Simulation summary

HSE06 hybrid DFT run on trigonal ordered AlP₀.₅Sb₀.₅ (P3m1), lattice parameters set to Al₂AsSb values finished: computed band gap = 0.74 eV
DFT (PBEsol) run on hexagonal BAs (P6₃mc), lattice parameters set to BP values finished: average nearest-neighbor distance = 1.955 Å, avg. NN distance at the As site (4 neighbors) = 1.958 Å
PBE+D3(BJ) run on orthorhombic Mo₃ReS₈ (Pmm2), biaxially strained by -2% in the (010) plane finished: cell parameter a = 3.071 Å, cell parameter along the b axis = 12.17 Å, lattice parameter c = 5.343 Å, theoretical density = 6.075 g/cm^3, average nearest-neighbor distance = 2.384 Å, minimum first-shell coordination distance d_min of S = 2.368 Å
PBE+D3(BJ) run on tetragonal AgO₄I (I4̄2m), biaxially strained by +0.5% in the (001) plane finished: relative change in the (001) interplanar spacing = -0.628 %
DFT (PBEsol) run on ordered Ti₀.₅Hf₀.₅SSe, two-dimensional structure (remark: doubtful) finished: DOS near EF (about ±0.2 eV) = 0.122 states/eV per atom
HSE06@PBE run on BiSbTe₃, two-dimensional structure, under an in-plane biaxial strain of +1.5% finished: computed minimum direct band gap = 1.347 eV
DFT (PBEsol) run on monoclinic Ga₄Al₂P₅Sb (Cm), +1.6% (010) biaxial strain, out-of-plane dimension fixed finished: average nearest-neighbor distance = 2.400 Å, minimum first-shell coordination distance d_min of P = 2.353 Å, distance from P to its farthest first-shell neighbor = 2.453 Å
revPBE run on BiSbSe2Te, sheet finished: ionization potential = 5.28 eV
DFT (PBEsol) run on Sr3ZrIrO7 (I4mm) finished: theoretical density = 6.578 g/cm^3, average nearest-neighbor distance = 2.137 Å, cell parameter a = 4.018 Å, lattice parameter c = 20.58 Å, avg. NN distance at the Ir site (6 neighbors) = 2.008 Å
DFT (PBE) run on monoclinic CoPtPd₂Si₄ (Pm) finished: avg. NN distance at the Pd site (10 neighbors) = 2.666 Å
LAK run on orthorhombic BaMgTe₂O₇ (Ama2), uniaxial strain ε = +3% along [100] finished: electron band mass = 1.00 mₑ
DFT (PBE) run on Sr2OS (R-3m) finished: static dielectric constant κ = 18.5
DFT (PBE) run on cubic perovskite KNiF₃ finished: maximum site-projected spin moment = 1.575 μB; vs measured: ordered moment 1.9 μB (perovskite, for Ni, neutron diffraction)
HSE06@PBE run on cubic ordered In₀.₂₅Ga₀.₇₅As (P4̄3m) finished: computed band gap = 0.79 eV; vs measured: In0.25Ga0.75As (alloy, F-43m): band gap 1.18 eV (film, strained on GaAs, optical measurement)
SCAN run on cubic TiAgGa₂ (Fm3̄m), lattice parameters set to TiAgAl₂ values finished: computed band gap = 0.00 eV
PET-OMat-S (machine-learned potential) run on rhombohedral ordered In₀.₅Ga₀.₂₅Al₀.₂₅Sb (R3m), biaxially strained by +1% in the (0001) plane finished: volume = 33.8 Å^3/atom
SevenNet-l3i5 (machine-learned potential) run on tetragonal Li₂MgNb₂O₇ (I4/mmm) finished: formation energy from the elements = -2.32 eV per atom
DFT (PBEsol) run on cubic ordered GaSb₀.₇₅P₀.₂₅ (P4̄3m) finished: volume = 26.3 Å^3/atom
DFT (PBEsol) run on tetragonal ordered Ge₀.₅Si₀.₅O₂ (I4̄) finished: computed band gap = 4.74 eV
DFT (PBE) run on Cd5Se2Te3 (R3m), +3.38% shear strain between [1-100] and [11-20] (remark: doubtful: the gap is so narrow that the bands may be crossed or inverted) finished: computed band gap = 0.13 eV; vs measured: unstrained CdSe0.4Te0.6 (alloy): band gap 1.32 eV (minimum of gap versus composition)
PET-OMat-S (machine-learned potential) run on rhombohedral Zr₃Si₃N₈ (R3) finished: elastic tensor component C44 = 81.13 GPa, Hill-averaged Poisson ratio = 0.287, polycrystalline longitudinal elastic wave velocity vl = 7.277 km s⁻¹, shear sound speed (polycrystalline) = 3.975 km s⁻¹, elastic-constant Debye temperature TD = 575.8 K
LAK run on hexagonal ScMoAs₂ (P6̄m2), at 7.5 GPa finished: computed band gap = 0.00 eV
DFT (PBEsol) run on tetragonal Zr₂Al (I4/mcm) finished: DOS near EF (about ±0.2 eV) = 1.146 states/eV per atom
r2SCAN+D4 run on antifluorite Mg₂C, uniaxial strain ε = -3.6% along [001] finished: volume = 12.7 Å^3/atom
SCAN run on tetragonal ordered In₀.₈₇₅Al₀.₁₂₅P (P4̄2m) (remark: doubtful: it includes the strain energy of another functional's geometry) finished: formation energy from the elements = -0.38 eV per atom
Stillinger-Weber (force field) run on cubic ordered Zn₀.₂₅Hg₀.₇₅Se (P4̄3m) finished: polycrystalline longitudinal elastic wave velocity vl = 3.309 km s⁻¹, shear sound speed (polycrystalline) = 1.662 km s⁻¹, elastic-constant Debye temperature TD = 185.6 K
r2SCAN+D3(BJ) run on hexagonal PbHgSeTe (P6₃mc) (remark: doubtful: it includes the strain energy of another functional's geometry) finished: formation energy from the elements = -0.19 eV per atom
TPSS run on C49 TiSi2 (Cmcm), +1.5% biaxial strain in the (001) plane, other dimensions held (remark: doubtful: the average over energy may be far from the value at the Fermi level itself, and can even change the other way) finished: DOS near EF (about ±0.2 eV) = 0.271 states/eV per atom
PET-OMat-S (machine-learned potential) run on trigonal CoCuAl₃ (P3m1) finished: volume = 14.2 Å^3/atom
r2SCAN meta-GGA run on orthorhombic IrPdSi₂ (Pmn2₁), biaxially strained by +3% in the (001) plane finished: distance from Ir to its farthest first-shell neighbor = 2.966 Å, relative change in the (001) interplanar spacing = -2.482 %
PET-OMat-S (machine-learned potential) run on rhombohedral LaCo₂Si (R3̄m) finished: formation energy from the elements = -0.48 eV per atom
DFT (PBEsol) run on hexagonal ordered Ba₀.₅Sr₀.₅Au₅ (P6/mmm) (remark: doubtful: the k-mesh, or the interpolation on it, may be too coarse) finished: cell parameter a = 5.634 Å, lattice parameter c = 9.173 Å, average nearest-neighbor distance = 2.880 Å, minimum first-shell coordination distance d_min of Au = 2.802 Å, distance from Au to its farthest first-shell neighbor = 2.821 Å